The band of the Si-O stretch of O bonded to Hf and Si (mixed with the symmetric Hf-O stretch of O bonded to Hf and Si; the higher in wavenumber of 2 such; one mode per cell) at the reacting site after the step O-H* + O-HfI3* → (O)2HfI2* + HI (earlier: HfI4 binds at O-H and loses I as HI) on amorphous SiO2 with 4.1 OH per nm² (1.5 nm² cell) was studied in PBEsol (remark: not checked against measurements; one small patch, and a learned potential made the glass; the product may have lower forms; rough, from few k-points), where its infrared intensity per cell, sum of the two in-plane polarizations equals 290 km/mol.